Calculated properties

rev-vdW-DF2 gives CH3CH2CH adsorbed on the Al-terminated Al3Ti(110) surface a minimum bond length from adsorbed-species carbon to surface aluminum of 1.99 angstrom, a minimum bond length from adsorbed-species carbon to surface titanium of 2.60 angstrom, a minimum bond length from adsorbed-species hydrogen to surface titanium of 2.03 angstrom, a longest C–H bond in the adsorbed species of 1.14 angstrom and a length of the longest C-C bond within the adsorbed species of 1.54 angstrom.

r²SCAN+rVV10 gives clean alpha-phase Al2O3(0001) substrate after CO adsorption (not dissociated, surface concentration 0.73E14 cm-2) a min. d(C–Al), adsorbate C to surface Al of 2.15 angstrom and a largest change in C–O bond distance upon adsorption of -0.007 angstrom.